First-principles data

DFT-r2SCAN gives Mg₂InSbN₄ (space group Pc, No. 7) a calculated density of 5.07 g cm⁻³, a formation energy ΔEcp relative to the most competing phases of 8 meV per atom and a cohesive energy per atom of 3.88 eV/atom.

DFT-r2SCAN predicts that Mg₂Ti₅C₃ (space group R3̄m, No. 166) has a calculated density of 3.73 g cm⁻³, a formation energy ΔEcp relative to the most competing phases of 32 meV per atom, a cohesive energy per atom of 5.61 eV/atom and a Fermi-level density of states of 0.48 per eV per atom.

r2SCAN+rVV10 predicts that DyCuOSe (space group P4/nmm, No. 129) has a calculated density of 8.33 g cm⁻³ and a formation energy ΔEcp relative to the most competing phases of 3 meV per atom.

r2SCAN+U predicts that GdMoO₄F (space group P2₁/c, No. 14) has a calculated density of 5.51 g cm⁻³ and a formation energy ΔEcp relative to the most competing phases of -4 meV per atom.